First-principles data

## Cd3S2Te (10-10) surface [P63mc], 3.7-Å-thick slab
GGA-PBEsol results
surface energy: 0.25 J/m^2